{"compound": "monoclinic ZrO2(010) between TiN(001) electrodes", "system": "Ti atom (bonded to 5 N at 2.02 to 2.19 Å and 1 Cl at 2.54 Å; bonded to the added Cl; in the electrode's outer plane) at Cl on O's site (2.3 Å into the monoclinic ZrO2(010) from the electrode's outer plane) in a stack", "method": "LAK ΔSCF on r2SCAN geometries", "remark": "atoms' shifts narrowly missed their lab check; one small model of the interface; the stack has a lower, rebuilt form; includes a wider rearrangement of the stack; the stack's own moments are left out", "core-level Ti 2p3/2 binding energy (from the Fermi level, calibrated to one measured line) [eV]": 454.83, "core-level Ti 2p binding-energy shift (relative to the mean line inside the electrode without the defect) [eV]": -0.17}
{"compound": "Si2Cl6 on CoSi(100), Co/Si-terminated, precovered with EtCp at 1.9 nm⁻²", "system": "1.56 nm² cell", "method": "r2SCAN+rVV10//rev-vdW-DF2", "remark": "the same calculation in rev-vdW-DF2 missed its lab check on clean surfaces; the slab's lower magnetic state isn't used", "adsorption energy (negative if bound) [eV]": -1.48}